Simulation summary

Q: What does r²SCAN+rVV10 give for BiPtSr (space group #109)?
A: The resistivity times mean free path along worst axis is 33.7 ×10⁻¹⁶ Ω m².

Task: estimate the r²SCAN result for Co3NiSe4 (space group #215).
Answer: electrons per atom (filled shells, Ni 3d) 8.8, band centre from the Fermi level (filled shells, Ni 3d) -2.11 eV, electrons per atom (filled shells, Co 3d) 7.6, band centre from the Fermi level (filled shells, Co 3d) -2.74 eV, electrons per atom (filled shells, Se 4p) 4.6 and band centre from the Fermi level (filled shells, Se 4p) -3.93 eV

Task: estimate the r²SCAN result for Ga5La4Pd2 (space group #10).
Answer: energy of formation -0.67 eV per atom

Task: estimate the r²SCAN+U result for CoFrO8S2 (space group #2).
Answer: electron density of states mass 24 m_e, effective density of conduction states at 300 K 3e+21 per cm³, distance to the next conduction band of its spin 0.16 eV, hole mass 7.3 m_e, hole density of states mass 9.9 m_e and effective density of valence states at 300 K 7.9e+20 per cm³

Task: estimate the r²SCAN+rVV10 result for NaZn(OH)3·3H2O (space group P-1).
Answer: mean Bader basin volume (Na) 7.9 Å³, mean Bader basin volume (Zn) 11.3 Å³, mean Bader basin volume (O) 17.4 Å³ and mean Bader basin volume (H) 2.0 Å³

Task: estimate the r²SCAN+U+rVV10 result for Ag2Cl6K2Ni (space group #12).
Answer: mean electron mass 9.60 electron masses

Task: estimate the r²SCAN+rVV10 result for C14H20Br3IN2 (space group #15).
Answer: hole mass (at 3° from the normal to the bc plane) 18 m_e, hole mass (along b) 33 m_e and hole mass (at 3° from c) 47 m_e

Task: estimate the r²SCAN+rVV10 shifted to the HSE06 gap result for Mg2SeTe (space group #8).
Answer: refractive index at long wavelengths 2.20, electronic permittivity 4.84, refractive index at 589 nm 2.31, birefringence at long wavelengths 0.009, birefringence at 589 nm 0.012 and Abbe number 14